Calculated properties

r²SCAN gives Sc4NiPt3Cu4Sn4 (#215) (+3% biaxial strain in the (001) plane, other dimensions held) a mean distance to the nearest neighbour of 2.811 Å, a shortest distance from Sc to its first shell of neighbours of 2.827 Å and a longest distance from Sc to its first shell of neighbours of 3.373 Å.